a-GaZnO (Ga:Zn = 2:1), O atom (bonded to 3 Ga; 2.99 Å from the defect) at an O vacancy (charge 0; the missing O was bonded to 3 Ga; nearest metals Ga at 1.4 Å, Ga at 1.5 Å, Ga at 2.8 Å, Ga at 3.4 Å and Ga at 3.6 Å) by r2SCAN meta-GGA (remark: not checked against measurements; a learned potential made the glass; includes a lasting rearrangement of the glass; with the core hole its sign may differ) → initial-state ΔBE(O 1s) vs. the O mean in the defect-free film 0.19 eV, initial-state O 1s core-level binding energy shift relative to the same atom in the defect-free structure -0.35 eV
amorphous In-Ga oxide (In:Ga = 1:5), O atom (bonded to 1 In and 2 Ga; 1.65 Å from the defect) at an O vacancy (charge +2; the missing O was bonded to 3 Ga; nearest metals Ga at 1.6 Å, Ga at 2.0 Å, Ga at 2.1 Å, In at 2.9 Å and Ga at 3.6 Å) by r2SCAN meta-GGA (remark: not checked against measurements; a learned potential made the glass; without the cell's charged background, about 0.2 eV higher per unit of positive charge; with the core hole its sign may differ) → initial-state ΔBE(O 1s) vs. the O mean in the defect-free film 0.08 eV, initial-state O 1s core-level binding energy shift relative to the same atom in the defect-free structure 0.70 eV